Crystal; Space group; Method; Result
BaCaCdAs2; Cmc21; r2SCAN+rVV10; "linear pressure coefficient of Eg -37.4 meV/GPa; computed band gap volume deformation potential 1.72 eV; computed change in the smallest direct energy gap per unit volumetric strain -1.42 eV; bulk modulus B 46.1 GPa"
tetragonal IrGaSn; I4/mmm; r²SCAN; "elastic tensor component C11 205 GPa; elastic tensor component C12 105 GPa; elastic tensor component C13 85.2 GPa; elastic tensor component C33 260 GPa; elastic tensor component C44 39.4 GPa; elastic tensor component C66 36.5 GPa"
tetragonal Y5AgAu2; I4/mcm; r²SCAN; number of electrons outside the atoms per formula unit 0.13
rhombohedral Ca4PtO6; R-3c; HSE06; computed energy band gap 4.2 eV
orthorhombic Fr2RhO3; Cmcm; r2SCAN+rVV10; "hull distance 70 meV atom⁻¹; mass density 5.89 g/cm3; energy of formation including the spin-orbit interaction -1.135 eV atom⁻¹"
Cs2Ge2Se5; C2/c; r2SCAN+rVV10 shifted to the HSE06 gap; "computed absorption onset relative to the band gap 0.19 eV; energy at which direct absorption first reaches 10 per micrometre 3.11 eV; direct contribution to the absorption coefficient at 589 nm 0.00 per μm; ideal PCE at 0.5 μm absorber thickness (direct transitions only) 5.6 %"
rhombohedral YBe3P3; R-3; r²SCAN; "hull distance 0.0 meV atom⁻¹; atomization energy per atom 4.45 eV atom⁻¹; mass density 3.04 g/cm3"
triclinic C18H13NO2; P-1; r2SCAN+rVV10; "shortest C–H bond length 1.08 angstrom; shortest C–O bond length 1.21 angstrom; shortest C–N bond length 1.37 angstrom; closest C–C contact distance 1.38 angstrom"
orthorhombic ZrRhP; Pnma; r²SCAN; "Im ε_inter at ħω = 0.5 eV 30; Im ε_inter at ħω = 0.75 eV 23; Im ε_inter at ħω = 1 eV 19; Im ε_inter at ħω = 1.25 eV 27; Im ε_inter at ħω = 1.5 eV 32; Im ε_inter at ħω = 2 eV 26"
orthorhombic La3Zn3Sn2; Cmcm; r²SCAN; "average atomic basin volume of lanthanum from Bader analysis 26.0 Å3; average atomic basin volume of zinc from Bader analysis 24.5 Å3; average atomic basin volume of tin from Bader analysis 33.6 Å3"
hexagonal YZrFe8B2; P6/mmm; r²SCAN; "average atomic basin volume of yttrium from Bader analysis 14.2 Å3; average atomic basin volume of zirconium from Bader analysis 14.2 Å3; average atomic basin volume of iron from Bader analysis 13.2 Å3; average atomic basin volume of boron from Bader analysis 9.4 Å3"
monoclinic HfAgZn11; C2/m; r²SCAN; "elastic tensor component C11 158 GPa; elastic tensor component C12 74.6 GPa; elastic tensor component C13 77.7 GPa; elastic tensor component C22 177 GPa; elastic tensor component C23 84.4 GPa; elastic tensor component C33 173 GPa"